Simulation summary

Within RPBE//rev-vdW-DF2, RhCl(CO)<sub>2</sub>* → Rh(CO)<sub>2</sub>* + Cl* on Rh(211) already carrying 7.5 × 10¹⁴ CO/cm² (lateral cell area: 1.07 nm²) is found to have a reaction barrier measured from the adsorbed reactant of 0.86 eV.